With r²SCAN+U+rVV10, we obtain for CeNiBr₆ in P3̄1m, no. 162 an ab-plane hole mass of 2.0 m0 and a hole effective mass along [001] of 2.0 m0.

With r2SCAN, we obtain for Ca(AsF₆)F in P1̄, no. 2 a hole effective mass along a of 8.7 m0.

With r²SCAN+rVV10, we obtain for Cs3Pm2ErTe6 in C2/m a hole effective mass along a of 0.39 m0, a hole effective mass along the b axis of 0.39 m0 and an out-of-plane hole effective mass (⊥ ab) of 2.6 m0.

With r²SCAN+rVV10, we obtain for Ra(H₂PO₂)₂ in Ccce, no. 68 a hole effective mass along a of 0.89 m0, a hole effective mass along the b axis of 1.6 m0 and a hole effective mass along [001] of 7.8 m0.

Calculations on Na2SiS3 in P21/c with r2SCAN yield a hole effective mass along [101̄] of 2.0 m0, a hole effective mass m_h* at 10° to the [101] axis of 3.6 m0 and a hole effective mass along the b axis of 3.9 m0.

Calculations on NbTeSeI₂ in C2/m, no. 12 with r²SCAN+rVV10 yield a hole effective mass m_h* at 2° to the [101] axis of 1.1 m0, a hole effective mass along the b axis of 1.9 m0 and a hole effective mass m_h* at 3° to the [101̄] axis of 3.1 m0.

Calculations on LiBiMnCl₆ in P3̄1c, no. 163 with r²SCAN+U+rVV10 yield an ab-plane hole mass of 8.5 m0 and a hole effective mass along [001] of 5.6 m0.

Calculations on LiHgRhF₆ in P3̄1c, no. 163 with r2SCAN yield an ab-plane hole mass of 13 m0 and a hole effective mass along [001] of 6.9 m0.

With r2SCAN, we obtain for MgHgS₂ in Pna2₁, no. 33 a hole effective mass along the b axis of 1.5 m0, a hole effective mass along a of 1.6 m0 and a hole effective mass along [001] of 2.0 m0.

With r2SCAN, we obtain for BaCa₂RhO₅ in Immm, no. 71 a hole effective mass along a of 1.7 m0, a hole effective mass along the b axis of 3.3 m0 and a hole effective mass along [001] of 36 m0.

Calculations on AlF3 in P4/nmm with r2SCAN yield an ab-plane hole mass of 3.7 m0 and a hole effective mass along [001] of 19 m0.

Calculations on Y₂MgPtO₆ in P2₁/c, no. 14 with r2SCAN yield a hole effective mass along the b axis of 1.9 m0, a hole effective mass at 9° from the a axis of 2.1 m0 and a hole effective mass at 9° from the c* axis of 2.6 m0.

Calculations on Ba₂ScTaS₆ in P2₁/c, no. 14 with r2SCAN yield a hole effective mass at 4° from the c* axis of 1.4 m0, a hole effective mass at 4° from the a axis of 1.7 m0 and a hole effective mass along the b axis of 2.1 m0.

Calculations on C11H9N3 in P-1 with r²SCAN+rVV10 yield a hole effective mass m_h* at 8° to the [11̄1̄] axis of 13 m0 and a hole effective mass m_h* at 9° to the [11̄1] axis of 14 m0.

Calculations on Rb₂YGaBr₆ in P2₁/c, no. 14 with r²SCAN+rVV10 yield a hole effective mass at 9 degrees from the direction perpendicular to the bc plane of 1.0 m0, a valence-band hole effective mass at an angle of 9° to c of 1.1 m0 and a hole effective mass along the b axis of 1.6 m0.

Calculations on Cs₃RbAu₂Bi₂ in Pm, no. 6 with r²SCAN+rVV10 yield a hole effective mass at 15° from the a axis of 1.1 m0, a hole effective mass along the b axis of 2.5 m0 and a hole effective mass at 15° from the c* axis of 2.6 m0.

With r2SCAN, we obtain for AgOF in P-1 an effective mass of holes at 14° to the ac-plane normal of 0.78 m0 and a hole effective mass at 12° from the a axis of 1.2 m0.

With r²SCAN+U, we obtain for BaBi2CoO2(PO4)2 in P21/c a hole effective mass along the b axis of 11 m0 and a hole effective mass along [001] of 12 m0.

With r2SCAN, we obtain for La2ZnTiO6 in P21/c a hole effective mass along the b axis of 1.1 m0, a hole effective mass at 6° from the a axis of 1.4 m0 and a hole effective mass at 6° from the c* axis of 2.2 m0.

Calculations on C₂H₁₂F₆N₂O₆P₂U₂ in P1̄, no. 2 with r²SCAN+rVV10 yield a hole effective mass along the b axis of 9.8 m0 and a hole effective mass at 18 degrees from the direction perpendicular to the bc plane of 44 m0.

Calculations on Na₂Ni₂CoO₆ in C2/m, no. 12 with r²SCAN+U yield a hole effective mass along a of 1.7 m0, a hole effective mass along the b axis of 1.9 m0 and an out-of-plane hole effective mass (⊥ ab) of 25 m0.

Calculations on Cd₂Ge₇O₁₆ in P4̄b2, no. 117 with r2SCAN yield an ab-plane hole mass of 22 m0 and a hole effective mass along [001] of 7.3 m0.

With r2SCAN, we obtain for Bi₃AlMo₂O₁₂ in C2/c, no. 15 a valence-band hole effective mass at an angle of 5° to c of 1.4 m0, a hole effective mass at 5 degrees from the direction perpendicular to the bc plane of 3.0 m0 and a hole effective mass along the b axis of 7.0 m0.

Calculations on shandite-type Co₃InSnS₂ with r2SCAN yield an ab-plane hole mass of 1.4 m0 and a hole effective mass along [001] of 0.63 m0.

Calculations on Cs₂CoPd₂S₄ in Fmmm, no. 69 with r²SCAN+rVV10 yield a hole effective mass along the b axis of 44 m0.

Calculations on Cu₃(SeO₃)₂Cl₂ in P1̄, no. 2 with r2SCAN yield an effective mass of holes at 6° to the ac-plane normal of 2.6 m0, a hole effective mass m_h* at 6° to the [101] axis of 7.5 m0 and a hole effective mass m_h* at 20° to the [101̄] axis of 44 m0.

Calculations on BaCa2CuF8 in P-1 with r2SCAN yield a hole effective mass m_h* at 5° to the [11̄0] axis of 44 m0.

With r²SCAN+U, we obtain for MnGe2F6 in C2/c a hole effective mass m_h* at 20° to the [101] axis of 1.7 m0, a hole effective mass along the b axis of 8.0 m0 and a hole effective mass m_h* at 8° to the [101̄] axis of 18 m0.

Calculations on Al₂O₃ in P2₁/m, no. 11 with r2SCAN yield a hole effective mass along the b axis of 6.6 m0 and a hole effective mass at 20° from the a axis of 45 m0.

Calculations on Ca₃AsP₂ in P6̄2m, no. 189 with r²SCAN+rVV10 yield an ab-plane hole mass of 0.66 m0 and a hole effective mass along [001] of 0.39 m0.

Calculations on Tl3NbSe2S2 in Fmm2 with r²SCAN+rVV10 yield a hole effective mass along a of 0.33 m0, a hole effective mass along [001] of 0.75 m0 and a hole effective mass along the b axis of 1.3 m0.

Calculations on C₃₂H₃₂N₂O₄S₄ in P1̄, no. 2 with r²SCAN+rVV10 yield a m_h* (7° from b) of 15 m0 and a hole effective mass at 10 degrees from the direction perpendicular to the bc plane of 28 m0.